| formula | symmetry | method | V/N [Å³ per atom] |
|---|---|---|---|
| LaRh2Zn3 | P6/mmm, No. 191 | SevenNet-l3i5 (machine-learned potential) | 18.1 |